Calculated properties

We ran HSE on orthorhombic Ca2SnO4 in Cmce and found that its net spin moment is 0.00 μB per atom. We ran HSE on tetragonal AgCuZnGeTe4 in I-4 and found that its net spin moment is 0.00 μB per atom. When tetragonal PtS is calculated with r²SCAN, the net spin moment is 0.00 μB per atom. We ran r²SCAN on hexagonal Ni4SnAs3 in P-6m2 and found that its net spin moment is 0.00 μB per atom. When orthorhombic As4Se3 in Pnma is calculated with HSE06+D3, the net spin moment is 0.00 μB per atom. We ran r2SCAN+rVV10 on tetragonal SnTe3 in P4/mmm and found that its net spin moment is 0.00 μB per atom. When monoclinic Mo3Al4Si2 in C2 is calculated with r²SCAN, the net spin moment is 0.00 μB per atom. We ran r2SCAN+rVV10 on tetragonal Pr2BiN in P4/nmm (remark: 4f moments left out) and found that its net spin moment is 0.00 μB per atom.